[r2SCAN+D4] TeS (P3_221, trigonal): lowest optical phonon frequency at Γ = 58 1/cm, highest zone-centre vibrational frequency including the LO shift = 303 1/cm
[r2SCAN meta-GGA] Y3GaO6 (Cmc2_1, orthorhombic): m*_DOS,e = 0.49 m₀, smallest principal value of the conduction-band effective mass tensor = 0.49 m₀, electron effective mass in the heaviest direction = 0.52 m₀, energy separation to the next conduction band at the CBM = 0.94 eV, density of states effective mass of holes m_dh = 4.65 m₀, smallest principal effective mass of holes = 0.84 m₀
[r2SCAN meta-GGA] sodium molybdate (Fd-3m, cubic): ρ = 3.67 g cm⁻³, energy relative to the most stable decomposition products = -103 meV atom⁻¹, cohesive energy = 4.97 eV/atom; vs measured: density = 3.5 g/cm³
[r2SCAN+rVV10] Zn2NBr (Pna21): static relative permittivity = 15.2
[r2SCAN meta-GGA] RbYO2 (R-3m, rhombohedral): ρ = 5.02 g cm⁻³, energy relative to the most stable decomposition products = -115 meV atom⁻¹, cohesive energy = 5.59 eV/atom
[r2SCAN+rVV10] Na3PO4 (Pnma) (remark: without LO-TO splitting): highest Γ-point phonon frequency = 1105 1/cm
[a calculation of effective masses (r2SCAN on HSE06's structure, without spin-orbit coupling)] AcZn3N3 (R-3, rhombohedral): direction-averaged hole mass = 1.42 m₀, m*_DOS,e = 0.18 m₀, smallest principal value of the conduction-band effective mass tensor = 0.18 m₀, electron effective mass in the heaviest direction = 0.19 m₀, energy separation to the next conduction band at the CBM = 2.19 eV, density of states effective mass of holes m_dh = 5.12 m₀
[r2SCAN meta-GGA] Pt2Al3Si (Pn-3m, cubic): mean interband contribution to Im ε between 800 and 2500 nm = 41.5, average 700–1350 nm optical absorption per particle volume for a small spherical nanoparticle in water = 2.3 μm² per μm³, average 400–700 nm optical absorption per particle volume for a small spherical nanoparticle in water = 35.3 μm² per μm³